Calculated properties

FeB-type MnB (Pnma), (001) facet, 6.1 Å slab | LDA (remark: doubtful: it includes the strain energy of another functional's geometry) | γ$_{surf}$ 3.9 J m-2
Al5InAs6 (Cm), (010) surface, 6.1 Å film | revPBE (remark: doubtful: it includes the strain energy of another functional's geometry) | γ$_{surf}$ 0.7 J m-2
AlCuO$_{2}$ (Pna2$_{1}$), (100) facet, 7.8 Å slab | PBEsol+U (remark: doubtful: it includes the strain energy of another functional's geometry) | γ$_{surf}$ 1.5 J m-2
LiZnP (F-43m), (110) surface, 14.2 Å film | PET-OMAD-S (machine-learned potential) | γ$_{surf}$ 0.7 J m-2
MoGeSi (I4mm), (100) surface, 4.9 Å film | optB88-vdW (remark: doubtful: it includes the strain energy of another functional's geometry) | γ$_{surf}$ 2.1 J m-2
Al2PAs (R3m), (11-20) surface, 11.9 Å film | PBE | γ$_{surf}$ 0.8 J m-2
PdFe (R-3m), (11-20) facet, 6.7 Å slab | MEAM (force field) | γ$_{surf}$ 2.0 J m-2
ZrCuSiAs (P4/nmm), (100) surface, 3.6 Å film | PBEsol | γ$_{surf}$ 1.7 J m-2
WCoP (Pnma), (010) facet, 5.6 Å slab | MACE-MPA-0 (machine-learned potential) | γ$_{surf}$ 2.3 J m-2
TiGeSi (F222), (110) facet, 8.4 Å slab | PBEsol | γ$_{surf}$ 2.1 J m-2
Mg3STe2 (P-3m1), (11-20) surface, 10.0 Å film | PBEsol | γ$_{surf}$ 0.6 J m-2
SnGeO4 (Cmmm), (100) surface, 12.9 Å film | SevenNet-l3i5 (machine-learned potential) | γ$_{surf}$ 0.9 J m-2
PdNiInSb (Pmn21), (100) surface, 7.3 Å film | r²SCAN | γ$_{surf}$ 1.1 J m-2
SnZnAsP (Cc), (010) facet, 4.1 Å slab | r2SCAN+rVV10 | γ$_{surf}$ 0.7 J m-2
GaInO$_{3}$ (R-3), (0001) facet, 4.7 Å slab | MACE-MPA-0+D3(BJ) (machine-learned potential) | γ$_{surf}$ 1.6 J m-2
Cd$_{2}$SeTe (P3m1), (11-20) facet, 11.0 Å slab | PBEsol (remark: doubtful: it includes the strain energy of another functional's geometry) | γ$_{surf}$ 0.2 J m-2